ZrSc2N3 (P-3m1, trigonal) by DFT-r2SCAN -> total magnetic moment per atom 0.00 μB per atom
SrGeSe2 (Pmc21, orthorhombic) by DFT-HSE06 -> calculated minimum direct band gap 1.21 eV, calculated fundamental gap including spin–orbit effects 1.09 eV
VMnO4 (Imma, orthorhombic) by DFT-r2SCAN -> highest magnetic moment on any atom 3.14 Bohr magnetons, saturation magnetization 0.00 T, E(lowest non-FM order) − E(FM) -62 meV per magnetic atom
Lu2Ba3O6 (I4/mmm, tetragonal) by DFT-r2SCAN -> G-modulus 43 GPa
PdN6O14 (P21/c, monoclinic), (110) surface by r²SCAN+rVV10 -> surface energy σ 0.19 J m-2
GaCoHf (P-62m, hexagonal), (30-32) surface by DFT-r2SCAN -> surface energy σ 2.12 J m-2
monoclinic Nb6C5 (C2/m, monoclinic) by DFT-r2SCAN -> calculated density 7.70 g/cm^3, decomposition energy (negative if stable) 54 meV per atom, atomization energy per atom 7.60 eV per atom, electronic DOS g(EF) 0.35 per eV per atom
CuAg2AsS4 (I-4, tetragonal) by DFT-HSE06 -> calculated VBM–CBM gap 1.35 eV
SnLa2Te (I41/amd, tetragonal), (105) surface by r²SCAN+rVV10 -> surface energy σ 0.87 J m-2
TiTa2Nb2 (C2/m), face: (4 0 -1) by DFT-r2SCAN -> surface energy of the most stable (40−1) termination 2.15 J m-2, (40−1) work function for the energetically most favorable termination 4.56 eV
4H-SnS2 (P63mc, hexagonal), Rh_{Sn} defect by r²SCAN+rVV10, against HSE06's band edges -> donor energy level below the bottom of the conduction band 1.58 eV, acceptor ionization energy ΔEA from the valence band edge 0.81 eV, ionisation energy of the defect's deepest level with respect to the closer band edge 0.81 eV, defect luminescence band maximum 1.05 eV, classical capture barrier 0.95 eV
Fe4YGe2 (Pnnm, orthorhombic) by DFT-r2SCAN -> K0 118 GPa